Calculated properties

| formula | space group | system | theory | remark | formation energy per atom [eV per atom] |
|---|---|---|---|---|---|
| Mg3PtAu2 | P4/mmm | - | PET-OMAD-S (machine-learned potential) | - | -0.65 |
| Pb2SnHg2S5 | R3m | - | AM05 | doubtful: it includes the strain energy of another functional's geometry | -0.37 |
| WPd7Pt | Imm2 | - | PET-OMat-S (machine-learned potential) | - | -0.16 |
| NaPdSb | P63/mmc | - | DFT (PBEsol) | - | -0.38 |
| BAl4N2P3 | I-4m2 | - | DFT (PBEsol) | - | -0.65 |
| Zr4C2NO | R-3m | - | MS2 | doubtful: it includes the strain energy of another functional's geometry | -1.68 |
| Hf8Pd4As3P | Cm | - | DFT (PBEsol) | - | -0.86 |
| CsY2F7 | Cmmm | - | SevenNet-l3i5 (machine-learned potential) | - | -3.94 |
| TaRuCu3Pt | Cc | - | PET-MAD-S 1.6 (machine-learned potential) | - | -0.11 |
| PbHgTe2 | C2/m | C2/m site ordering | OFR2 | doubtful: it includes the strain energy of another functional's geometry | -0.23 |
| AgSn2Sb | R-3m | - | DFT (PBEsol) | - | 0.04 |
| BaV3O8 | C2/m | - | optB88-vdW | doubtful: it includes the strain energy of another functional's geometry | -2.91 |